GGA-PBEsol predicts that Gd2BiO2 in I4/mmm (+1% biaxial strain in the (001) plane) has a net moment of 2.79 μB/atom.